We ran r2SCAN+rVV10 on Sn2 cluster adsorbed on the bare WC(0001) surface with W termination (most stable isomer lying flat on the surface) and found that its min. d(Sn–Sn), intracluster is 2.98 Å, its shortest distance to a surface W atom is 2.78 Å, its cluster charge by Bader (QTAIM) partitioning is -0.04 e, its net Hirshfeld spin moment of the cluster is 0.0 μ_B and its energy to detach the cluster from the support with its shape held frozen (positive if bound) is 6.63 eV.
We ran r2SCAN+rVV10 on a 5-atom Sn cluster on monolayer MoSe2 (lowest heaped or upright form) and found that its min. d(Sn–Sn), intracluster is 2.82 Å, its shortest distance to a surface Se atom is 3.06 Å, its cluster charge by Bader (QTAIM) partitioning is 0.19 e, its net Hirshfeld spin moment of the cluster is 0.0 μ_B and its energy to detach the cluster from the support with its shape held frozen (positive if bound) is 0.89 eV.